DFT results

formula & case & functional & remark & initial-state O 1s core-level binding energy shift relative to the O average in the defect-free film [eV] & initial-state oxygen 1s core-electron binding energy minus that of the same atom without the defect [eV] \\
\hline
a-InGaZnO4 & O atom (of a hydroxyl; neighbours Zn at 2.04 Å (which has 4 O), In at 2.29 Å (6 O), In at 2.45 Å (6 O); H at 0.986 Å; 0.99 Å from the defect) at interstitial H (charge -1; as a hydroxyl; nearest metals Zn at 2.4 Å, Ga at 2.7 Å, In at 2.8 Å, In at 2.9 Å and Zn at 3.3 Å) & r2SCAN & not checked against measurements; a learned potential made the glass; metals trap two of the electrons, and in HSE06 such forms are almost never as stable as charge +1; includes a lasting rearrangement of the glass; without the cell's charged background, about 0.2 eV higher per unit of positive charge; with the core hole its sign may differ & 0.30 & 0.96 \\